DFT results

compound & symmetry & functional & net magnetic moment μ [μB per atom] \\
\hline
Fe6PdSn4 & R-3m & DFT-PBE & 1.1 \\
Zr2Co21C6 & Fm-3m, #225 & DFT-PBE & 0.6 \\